First-principles data

SrHfO3 (space group Pnma) / MPB, on r2SCAN with the gap of HSE06 / minimum wavelength for anomalous GVD in a waveguide: 562 nm